Simulation summary

amorphous SiO₂ with 4.1 OH/nm², Mo(CO)6 adsorbed on a full inhibitor layer of butylphosphonic acid (bound by BuPO3H2 + OH* → PC4H10O3* + H2O; 3.4 per nm²), less one molecule per cell,, 1.45 nm² periodic slab, gas held at 10 Pa; transition-state theory on optB88-vdW//r2SCAN+rVV10 (remark: not checked against measurements; one patch of a glass that a learned potential made; the slab has a lower form; with estimated vibrations); log10 of the fractional coverage of physisorbed or chemisorbed intact molecules in equilibrium with the gas at 250 °C, not counting reactions -1.3
(0001) surface of β-Si₃N₄ with 6.0 OH and 6.0 NH groups per square nanometre, HfCl4 adsorbed on a full inhibitor layer of (dimethylamino)trimethylsilane (bound by SiMe3(NMe2) + H* → SiC3H9* + C2H7N; 2.0 per nm²), 1.50 nm² periodic slab, gas held at 10 Pa; transition-state theory on r2SCAN+rVV10 (remark: not checked against measurements; the slab has a lower form; with estimated vibrations); log10 of the fractional coverage of physisorbed or chemisorbed intact molecules in equilibrium with the gas at 250 °C, not counting reactions -10.1
amorphous Al₂O₃ with 7.2 OH/nm², isopropoxodimethylaluminium adsorbed on a full inhibitor layer of acetylacetone (enol) (bound by Hacac + OH* → C5H7O2* + H2O; 3.6 per nm²), 1.11 nm² periodic slab, gas held at 10 Pa; transition-state theory on rev-vdW-DF2//r2SCAN+rVV10 (remark: not checked against measurements; one patch of a glass that a learned potential made; the slab has a lower form; with estimated vibrations); log10 of the fractional coverage of physisorbed or chemisorbed intact molecules in equilibrium with the gas at 250 °C, not counting reactions -3.7
clean tungsten (110) surface, dichlorobis(cyclopentadienyl)hafnium adsorbed on a full inhibitor layer of acetylacetone (enol) (bound by Hacac → C5H7O2* + ½ H2; 2.7 per nm²), 1.48 nm² periodic slab, gas held at 10 Pa; transition-state theory on optB88-vdW//r2SCAN+rVV10 (remark: not checked against measurements; with estimated vibrations); log10 of the fractional coverage of physisorbed or chemisorbed intact molecules in equilibrium with the gas at 250 °C, not counting reactions -8.3
clean ruthenium (0001) surface, (cyclopentadienyl)tris(dimethylamido)hafnium adsorbed on a full inhibitor layer of butylphosphonic acid (bound by BuPO3H2 → PC4H10O3* + ½ H2; 5.7 per nm²), less one molecule per cell,, 1.57 nm² periodic slab, gas held at 10 Pa; transition-state theory on rev-vdW-DF2//r2SCAN+rVV10 (remark: not checked against measurements; the reference layer relaxed to a lower form; with estimated vibrations); log10 of the fractional coverage of physisorbed or chemisorbed intact molecules in equilibrium with the gas at 250 °C, not counting reactions -10.7